| compound | space group | case | functional | surface energy [J/m2] |
|---|---|---|---|---|
| rhombohedral V2CSi (11-20) surface | No. 166 | slab thickness = 4.3 Å | DFT (r2SCAN) | 2.29 |